Computed values

We ran PET-OMAD-S (machine-learned potential) on orthorhombic ZrTaSi<sub>2</sub> (Pmmm, #47) (remark: without LO-TO splitting) and found that its ω<sub>max</sub>(Γ) is 402 cm^-1.

When cubic BaCaTi<sub>2</sub>O<sub>6</sub> (Fm-3m, #225) is calculated with PBEsol (remark: without LO-TO splitting), the ω<sub>max</sub>(Γ) is 811 cm^-1.

When TlCl (Fm-3m) (+1.5% shear strain between [110] and [001]) is calculated with PBE (remark: without LO-TO splitting), the ω<sub>max</sub>(Γ) is 61 cm^-1. In experiments on unstrained TlCl (Pm-3m), the zone-centre TO phonon is 60.4 cm⁻¹ (low temperature).

When orthorhombic TiTaS<sub>4</sub> (Cmmm, #65) is calculated with MACE-MPA-0 (machine-learned potential) (remark: without LO-TO splitting), the ω<sub>max</sub>(Γ) is 380 cm^-1.

We ran r²SCAN on LaGa2 (P6/mmm) (remark: without LO-TO splitting) and found that its ω<sub>max</sub>(Γ) is 246 cm^-1.

When trigonal Hg<sub>2</sub>SSe (P3m1, #156) is calculated with r²SCAN (remark: without LO-TO splitting), the ω<sub>max</sub>(Γ) is 240 cm^-1.

When cubic NbNiSi (F-43m, #216) (at 6 GPa) is calculated with PBEsol (remark: without LO-TO splitting), the ω<sub>max</sub>(Γ) is 323 cm^-1.

We ran PET-MAD-S 1.6 (machine-learned potential) on TaZrTi2Si8 (Amm2) (remark: without LO-TO splitting) and found that its ω<sub>max</sub>(Γ) is 461 cm^-1.

When a 2D slab of SnGeTe<sub>2</sub> (+1% biaxial strain in its plane) is calculated with PET-MAD-S 1.6 (machine-learned potential) (remark: doubtful: it relaxed to a cell whose proportions differ from the given one's by over 8%; without LO-TO splitting), the ω<sub>max</sub>(Γ) is 186 cm^-1.

We ran PET-OMAD-S (machine-learned potential) on monoclinic TaWReP<sub>3</sub> (Cm, #8) (remark: without LO-TO splitting) and found that its ω<sub>max</sub>(Γ) is 433 cm^-1.

We ran CHGNet 0.3.0 (machine-learned potential) on rhombohedral BaNi<sub>2</sub>Sb<sub>2</sub>O<sub>8</sub> (R3, #146) (remark: without LO-TO splitting) and found that its ω<sub>max</sub>(Γ) is 656 cm^-1.

When Cd4SSeTe2 (R3m) is calculated with PET-OMat-S+D3(BJ) (machine-learned potential) (remark: without LO-TO splitting), the ω<sub>max</sub>(Γ) is 262 cm^-1.